Simulation summary

CaAl₂Si₂O₈ in P2₁, monoclinic by r²SCAN, of the electrons alone, at long wavelengths → refractive index 1.576, birefringence 0.034 [lab value: refractive index 1.552 (svyatoslavite, at 589 nm, least principal value); CaAl2Si2O8 (anorthite, P-1): size of the birefringence 0.013 (at 589 nm, approximate value)]